alpha-Al2O3 [R-3c], Fe on Al's site, charge -1, spin 2, about C1 symmetry, nucleus: Al with 6 O at 1.86 to 1.99 Å, 3.44 Å from the atom with the most spin by PBEsol on HSE06 geometries (remark: the isotropic part lacks core polarization) → a_iso(²⁷Al) 2.39 MHz, b(²⁷Al) = (A∥ − A_iso)/2 0.59 MHz
wurtzite AlN, carbon interstitial defect (C_i), charge +3, spin 1/2, about C3v symmetry, nucleus: Al with 3 N at 1.83 to 1.85 Å, 3.86 Å from the atom with the most spin, mean of 3 alike by PBEsol on HSE06 geometries (remark: this charge is never the stable one; a lower, rearranged state exists; the isotropic part lacks core polarization) → a_iso(²⁷Al) 7.35 MHz, b(²⁷Al) = (A∥ − A_iso)/2 1.16 MHz
monoclinic HfO2 [P21/c], aluminum–nitrogen defect pair (Al_Hf–N_O), charge +1, spin 1/2, on the O site with 3 Hf at a mean 2.08 Å, about C1 symmetry, nucleus: Al with 4 O at 1.86 to 1.89 Å and 1 N at 1.88 Å, part of the defect, 1.88 Å from the atom with the most spin by DD-PBE0 on HSE06 geometries (remark: this charge is never the stable one; the isotropic part lacks core polarization) → a_iso(²⁷Al) -28.4 MHz, b(²⁷Al) = (A∥ − A_iso)/2 1.22 MHz